DFT results

Q: What does BEEF-vdW give for LaPPd5 [P4/mmm, no. 123]?
A: The density of states within about 0.2 eV of the Fermi level is 0.444 states/eV per atom.

Task: estimate the PBEsol result for Al2BiSbO8 [Cmmm] (remark: without LO-TO splitting).
Answer: highest zone-center phonon 756 cm-1

Q: What does r2SCAN give for CdLuOP [R-3m, no. 166] (at the lattice parameters of LuZnPO) (remark: without LO-TO splitting)?
A: The highest zone-center phonon is 531 cm-1.

Q: What does PBEsol give for YBiO2Se [Cmcm]?
A: The formation energy is -2.1 eV/atom.

Q: What does SevenNet-l3i5 (machine-learned potential) give for BaCaAu2Ag2 [P-3m1] (at 2 GPa) (remark: without LO-TO splitting)?
A: The highest zone-center phonon is 163 cm-1.

Q: What does LAK give for NTaV [P-3m1, no. 164]?
A: The volume is 12 Å³/atom.

Task: estimate the LDA result for BaSc2O2 [I4/mmm].
Answer: density of states within about 0.2 eV of the Fermi level 0.617 states/eV per atom

Task: estimate the r2SCAN result for CsCaP [P4/nmm] (+0.5% biaxial strain in the (001) plane).
Answer: energy relative to the unstrained cell 0.250 meV/atom and mean in-plane stress, positive in tension 0.228 GPa